When Ag at the Ir(111)/TiN(111) coincidence interface with Ti-terminated TiN (one solute atom per 1.02 nm², with TiN strained 0.8% and 0.8% to fit a 16:13 surface-cell match at 13.9° rotation) is calculated with DFT (PBEsol) (remark: not checked against measurements; an idealized interface, with no sites tried inside the TiN), the lowest segregation energy, referenced to a substitutional site in bulk Ir (negative values favour segregation) is -0.35 eV.
We ran DFT (r2SCAN) on Ru at the coincidence heterointerface of Ir(111) on Si-terminated 3C-SiC(111) (one solute atom per 0.77 nm², with SiC strained 1.9% and 1.9% to fit a 4:3 surface-cell match at 30° rotation) (remark: not checked against measurements; an idealized interface, with no sites tried inside the SiC) and found that its lowest segregation energy, referenced to a substitutional site in bulk Ir (negative values favour segregation) is 0.00 eV.
We ran DFT (r2SCAN) on Co at the Ir(111)/N-terminated wurtzite AlN(000-1) coincidence interface (ground-state interstitial site, one solute per 0.77 nm² of interface, 4:3 surface-cell match, rotation angle 30°, AlN under 1% and 1% in-plane strain) (remark: not checked against measurements; an idealized interface, with no sites tried inside the AlN) and found that its energy change on moving the solute from a substitutional site in bulk Ir to the segregation site is -0.27 eV.
When Mn at the coherent interface of Ir(111) with Ru(0001) (one solute atom per 0.77 nm², matched at 1:1 surface cells, rotated by 0°, Ru strained by 0.5% and 0.5%) is calculated with DFT (PBEsol) (remark: not checked against measurements; an idealized interface, with no sites tried inside the Ru), the lowest segregation energy, referenced to a substitutional site in bulk Ir (negative values favour segregation) is 0.05 eV.
We ran RPBE on Co impurity at the Σ9 (221)[1-10] symmetric tilt grain boundary in face-centered cubic Ir (1 solute atom per 0.89 nm²) (remark: the same calculation in r2SCAN missed its lab check) and found that its lowest segregation energy, referenced to a substitutional site in bulk Ir (negative values favour segregation) is -0.07 eV.
We ran DFT (r2SCAN) on Ta at the coincidence interface of Ir(111) with Ta-terminated WC-type TaN(0001) (substituting on the most compressed Ir site, one solute atom per 1.02 nm², matched at 16:13 surface cells, rotated by 13.9°, TaN strained by 2.7% and 2.7%) (remark: not checked against measurements; an idealized interface, with no sites tried inside the TaN) and found that its energy change on moving the solute from a substitutional site in bulk Ir to the segregation site is 0.39 eV.
We ran r2SCAN+rVV10 on interfacial Al in the Ir(111)/two-layer graphene coincidence supercell (substitutional solute, most compressed Ir site, 0.83 nm² of interface per solute atom, 13:16 commensurate surface cells, in-plane rotation 13.9°, graphene strained -0.5% and -0.5%) (remark: not checked against measurements; an idealized interface, with no sites tried inside the graphene) and found that its energy change on moving the solute from a substitutional site in bulk Ir to the segregation site is -0.42 eV.
When Cu at the Ir(111)/α-quartz SiO<sub>2</sub>(0001) coincidence interface with O-terminated SiO<sub>2</sub> (one solute atom per 0.83 nm², with SiO<sub>2</sub> strained -0.4% and -0.4% to fit a 13:4 surface-cell match at 13.9° rotation) is calculated with DFT (PBEsol) (remark: not checked against measurements; an idealized interface, with no sites tried inside the SiO2; the partner has distorted; may depend strongly on the coverage), the lowest segregation energy, referenced to a substitutional site in bulk Ir (negative values favour segregation) is -0.72 eV.